Computed values

crystal & space group & case & functional & remark & E_vac − E_F [eV] \\
\hline
Ti2As(001) surface & #62 & film thickness 12.2 Å & HSE06 & - & 4.07 \\
TaPtSe2Te2 & #6 & freestanding sheet, thickness of 2 layers & optB88-vdW & doubtful & 4.53 \\